## gas-phase protolysis Pt(CH3)3Cp + N2H4 → Pt(NH2NH)(CH3)3 + CpH
transition-state theory with Eckart tunneling on ωB97M-V//ωB97X-D3(BJ) results
remark: this method missed its lab check on rates
log10(k∞/k_coll) at 100 °C: -20.5
log10(k∞/k_coll) at 200 °C: -17.5
log10(k∞/k_coll) at 300 °C: -15.5
log10(k∞/k_coll) at 400 °C: -14.1

## the gas-phase silylation MoH2Cp2 + Si2Cl6 → MoH(SiCl3)Cp2 + SiHCl3
transition-state theory with Eckart tunneling on ωB97M-V//ωB97X-D3(BJ) results
remark: not checked against measurements; part of the path wasn't followed, so the barrier may be higher
log10(k∞/k_coll) at 100 °C: -18.4
log10(k∞/k_coll) at 200 °C: -15.9
log10(k∞/k_coll) at 300 °C: -14.3
log10(k∞/k_coll) at 400 °C: -13.1

## gas-phase protolysis TaH3Cp2 + CH3CH2OH → TaH2(CH3CH2O)Cp2 + H2
transition-state theory with Eckart tunneling on ωB97M-V//ωB97X-D3(BJ) results
remark: this method missed its lab check on rates
log10(k∞/k_coll) at 100 °C: -23.1
log10(k∞/k_coll) at 200 °C: -19.4
log10(k∞/k_coll) at 300 °C: -17.0
log10(k∞/k_coll) at 400 °C: -15.2

## gas-phase insertion NbH3Cp2 + SiCl2 → NbH2(SiHCl2)Cp2
transition-state theory with Eckart tunneling on ωB97M-V//ωB97X-D3(BJ) results
remark: this method missed its lab check on rates; overstated, as the saddle lies below the reactants; may be far slower at low pressure
log10(k∞/k_coll) at 100 °C: -1.6
log10(k∞/k_coll) at 200 °C: -2.5
log10(k∞/k_coll) at 300 °C: -3.1
log10(k∞/k_coll) at 400 °C: -3.5

## the gas-phase ligand exchange SiH3I + AlH3 → SiH4 + AlH2I
transition-state theory with Eckart tunneling on ωB97M-V//ωB97X-D3(BJ) results
remark: not checked against measurements
log10(k∞/k_coll) at 100 °C: -5.0
log10(k∞/k_coll) at 200 °C: -4.7
log10(k∞/k_coll) at 300 °C: -4.4
log10(k∞/k_coll) at 400 °C: -4.2

## the gas-phase reaction Ru(cyclo[CHCHCHCHN])(EtCp) + Si(NH2)4 → Ru(cyclo[CHCHCHCHN])(NHSi(NH2)3) + EtCpH, second reactant: a molecular model of an amino group; surface modeled: silicon nitride; EtCpH: 1-ethylcyclopentadiene
transition-state theory with Eckart tunneling on ωB97M-V//ωB97X-D3(BJ) results
remark: not checked against measurements; another of the model's groups binds in the highest saddle, which may lie too low
log10(k∞/k_coll) at 100 °C: -33.6
log10(k∞/k_coll) at 200 °C: -27.9
log10(k∞/k_coll) at 300 °C: -24.2
log10(k∞/k_coll) at 400 °C: -21.6

## protonolysis reaction MoBr4 + CH3CH(CH3)OH → Mo(CH3CH(CH3)O)Br3 + HBr in the gas phase
transition-state theory with Eckart tunneling on ωB97M-V//ωB97X-D3(BJ) results
remark: this method missed its lab check on rates
log10(k∞/k_coll) at 100 °C: -5.1
log10(k∞/k_coll) at 200 °C: -5.2
log10(k∞/k_coll) at 300 °C: -5.2
log10(k∞/k_coll) at 400 °C: -5.2

## the gas-phase ligand exchange Ga(CH3)3 + SiF4 → Ga(CH3)2F + SiF3CH3
transition-state theory with Eckart tunneling on ωB97M-V//ωB97X-D3(BJ) results
remark: not checked against measurements
log10(k∞/k_coll) at 100 °C: -15.1
log10(k∞/k_coll) at 200 °C: -13.0
log10(k∞/k_coll) at 300 °C: -11.6
log10(k∞/k_coll) at 400 °C: -10.6

## the gas-phase oxidative addition Rh(hfac)(CO)2 + CH3OH → RhH(CH3O)(hfac)(CO)2, hfac: hexafluoroacetylacetonate
transition-state theory with Eckart tunneling on ωB97M-V//ωB97X-D3(BJ) results
remark: this method missed its lab check on rates; may be far slower at low pressure
log10(k∞/k_coll) at 100 °C: -29.1
log10(k∞/k_coll) at 200 °C: -24.1
log10(k∞/k_coll) at 300 °C: -20.8
log10(k∞/k_coll) at 400 °C: -18.4

## vapor-phase protonolysis of Al(CH3CH(CH3)O)(CH3)2 with CH3SH, yielding Al(CH3S)(CH3)2 + CH3CH(CH3)OH
transition-state theory with Eckart tunneling on ωB97M-V//ωB97X-D3(BJ) results
remark: this method missed its lab check on rates; overstated, as the saddle lies below the reactants
log10(k∞/k_coll) at 100 °C: -4.9
log10(k∞/k_coll) at 200 °C: -4.6
log10(k∞/k_coll) at 300 °C: -4.8
log10(k∞/k_coll) at 400 °C: -4.9

## vapor-phase ligand metathesis of GaH2(C2H5) with SiH4 giving GaH3 and SiH3CH2CH3
transition-state theory with Eckart tunneling on ωB97M-V//ωB97X-D3(BJ) results
remark: not checked against measurements
log10(k∞/k_coll) at 100 °C: -20.7
log10(k∞/k_coll) at 200 °C: -17.3
log10(k∞/k_coll) at 300 °C: -15.0
log10(k∞/k_coll) at 400 °C: -13.4

## abstraction reaction SiH2I2 + NH2 → SiHI2 + NH3 in the gas phase
transition-state theory with Eckart tunneling on ωB97M-V//ωB97X-D3(BJ) results
log10(k∞/k_coll) at 100 °C: -5.0
log10(k∞/k_coll) at 200 °C: -4.7
log10(k∞/k_coll) at 300 °C: -4.5
log10(k∞/k_coll) at 400 °C: -4.4

## gas-phase ligand exchange between Sn(N(CH3)2)4 and BH3 yielding SnH(N(CH3)2)3 and BH2N(CH3)2
transition-state theory with Eckart tunneling on ωB97M-V//ωB97X-D3(BJ) results
remark: not checked against measurements; in ωB97M-V at 300 °C it's limited by collisions, so only an upper bound; overstated, as the saddle lies below the reactants
log10(k∞/k_coll) at 100 °C: 0.0
log10(k∞/k_coll) at 200 °C: 0.0
log10(k∞/k_coll) at 300 °C: 0.0
log10(k∞/k_coll) at 400 °C: 0.0

## MoF5 + HCOOH → Mo(HCOO)F4 + HF (gas-phase protonolysis)
transition-state theory with Eckart tunneling on ωB97M-V//ωB97X-D3(BJ) results
remark: this method missed its lab check on rates; a lower saddle may exist; overstated, as the saddle lies below the reactants
log10(k∞/k_coll) at 100 °C: -4.2
log10(k∞/k_coll) at 200 °C: -4.4
log10(k∞/k_coll) at 300 °C: -4.5
log10(k∞/k_coll) at 400 °C: -4.6

## Hf(CH3O)Cl3 + CH3OH → Hf(CH3O)2Cl2 + HCl (gas-phase protonolysis)
transition-state theory with Eckart tunneling on ωB97M-V//ωB97X-D3(BJ) results
remark: this method missed its lab check on rates
log10(k∞/k_coll) at 100 °C: -5.8
log10(k∞/k_coll) at 200 °C: -5.6
log10(k∞/k_coll) at 300 °C: -5.5
log10(k∞/k_coll) at 400 °C: -5.3

## the gas-phase protolysis BBr3 + CH3CH(CH3)OH → BBr2OCH(CH3)2 + HBr
transition-state theory with Eckart tunneling on ωB97M-V//ωB97X-D3(BJ) results
remark: this method missed its lab check on rates
log10(k∞/k_coll) at 100 °C: -5.9
log10(k∞/k_coll) at 200 °C: -5.9
log10(k∞/k_coll) at 300 °C: -5.9
log10(k∞/k_coll) at 400 °C: -5.9

## the gas-phase ligand exchange SnHCl + SiH4 → SnH2 + SiH3Cl
transition-state theory with Eckart tunneling on ωB97M-V//ωB97X-D3(BJ) results
remark: not checked against measurements
log10(k∞/k_coll) at 100 °C: -13.8
log10(k∞/k_coll) at 200 °C: -11.7
log10(k∞/k_coll) at 300 °C: -10.2
log10(k∞/k_coll) at 400 °C: -9.2

## gas-phase oxygen transfer NbHCp2 + N2O → NbH(O)Cp2 + N2
transition-state theory with Eckart tunneling on ωB97M-V//ωB97X-D3(BJ) results
remark: this method missed its lab check on rates; needs a change of spin, so may be far slower; a far lower saddle may exist; overstated, as the saddle lies below the reactants
common logarithm of the limiting high-pressure reaction probability per collision via the singlet route at 100 °C: 0.0
common logarithm of the limiting high-pressure reaction probability per collision via the singlet route at 200 °C: -0.1
common logarithm of the limiting high-pressure reaction probability per collision via the singlet route at 300 °C: -0.6
common logarithm of the limiting high-pressure reaction probability per collision via the singlet route at 400 °C: -1.2

## reaction of TaI5 with SiHCl3 to form Ta(SiCl3)I4 and HI in the gas phase
transition-state theory with Eckart tunneling on ωB97M-V//ωB97X-D3(BJ) results
remark: not checked against measurements
log10(k∞/k_coll) at 100 °C: -22.5
log10(k∞/k_coll) at 200 °C: -19.2
log10(k∞/k_coll) at 300 °C: -17.0
log10(k∞/k_coll) at 400 °C: -15.4

## vapor-phase ligand metathesis of Ti(CH3)Cl3 with Zn(C2H5)2 giving Ti(C2H5)Cl3 and Zn(C2H5)(CH3)
transition-state theory with Eckart tunneling on ωB97M-V//ωB97X-D3(BJ) results
remark: not checked against measurements; a lower saddle may exist
log10(k∞/k_coll) at 100 °C: -10.3
log10(k∞/k_coll) at 200 °C: -9.6
log10(k∞/k_coll) at 300 °C: -9.1
log10(k∞/k_coll) at 400 °C: -8.7

## PtClI(CO)2 + HI → PtI2(CO)2 + HCl (gas-phase protonolysis)
transition-state theory with Eckart tunneling on ωB97M-V//ωB97X-D3(BJ) results
remark: this method missed its lab check on rates
log10(k∞/k_coll) at 100 °C: -10.8
log10(k∞/k_coll) at 200 °C: -9.4
log10(k∞/k_coll) at 300 °C: -8.5
log10(k∞/k_coll) at 400 °C: -7.9

## homogeneous gas-phase abstraction Al(CH3CH(CH3)O)(CH3)2 + NH2 ⟶ Al(CH3CH(CH2)O)(CH3)2 + NH3
transition-state theory with Eckart tunneling on ωB97M-V//ωB97X-D3(BJ) results
remark: overstated, as the saddle lies below the reactants
log10(k∞/k_coll) at 100 °C: -0.1
log10(k∞/k_coll) at 200 °C: -0.8
log10(k∞/k_coll) at 300 °C: -1.5
log10(k∞/k_coll) at 400 °C: -2.1

## the gas-phase ligand exchange NiCl2 + SiH(CH3)3 → NiHCl + SiCl(CH3)3
transition-state theory with Eckart tunneling on ωB97M-V//ωB97X-D3(BJ) results
remark: not checked against measurements
log10(k∞/k_coll) at 100 °C: -9.0
log10(k∞/k_coll) at 200 °C: -8.0
log10(k∞/k_coll) at 300 °C: -7.4
log10(k∞/k_coll) at 400 °C: -6.9

## Hf(CH3O)(NH2)3 + NH3 → Hf(NH2)4 + CH3OH (gas-phase protonolysis)
transition-state theory with Eckart tunneling on ωB97M-V//ωB97X-D3(BJ) results
remark: this method missed its lab check on rates
log10(k∞/k_coll) at 100 °C: -10.4
log10(k∞/k_coll) at 200 °C: -8.8
log10(k∞/k_coll) at 300 °C: -8.0
log10(k∞/k_coll) at 400 °C: -7.4